First-principles data

compound & space group & method & calculated band gap [eV] \\
\hline
orthorhombic Ag$_2$GeSe$_4$Sr & I222, No. 23 & GGA-PBE & 0.00 \\
cubic BRu$_2$Zr & Fm$\bar{3}$m, No. 225 & r²SCAN & 0.00 \\